First-principles data

DFT-PBEsol gives Fe4Si5Ge3 (C2) a formation energy of -0.18 eV/atom. MACE-MPA-0 (machine-learned potential) predicts that Al5CuNi2 (R3m, #160) has a formation energy of -0.16 eV/atom. PET-MAD-S 1.6 (machine-learned potential) gives GeNbRu (P-6m2, #187) a formation energy of -0.40 eV/atom. PET-OMAD-S (machine-learned potential) predicts that Sc6RuTeSe (P-6) has a formation energy of -0.82 eV/atom. DFT-HSE06 gives Br3Cs4H (Cmmm, #65) a formation energy of -1.50 eV/atom. DFT (LDA) gives BaInO6Te (P312, #149) (remark: doubtful: it includes the strain energy of another functional's geometry) a formation energy of -1.88 eV/atom. DFT-PBEsol gives Ba2SnZn (P21/m, #11) a formation energy of -0.45 eV/atom. DFT-PBEsol gives AuBaBiPtSb (P21/m, #11) a formation energy of -0.69 eV/atom. DFT-HSE06 predicts that Cu21GeSi2 (Immm, #71) has a formation energy of -0.03 eV/atom. PET-MAD-S 1.6 (machine-learned potential) gives Sr2PbF6 (Immm) a formation energy of -3.72 eV/atom. rVV10 predicts that a sheet of Hf3ZrSe6Te2 (Cm) (1 layer) has a formation energy of -1.05 eV/atom. DFT-PBEsol gives YLu3Cu4C4 (I-42m) a formation energy of -0.19 eV/atom.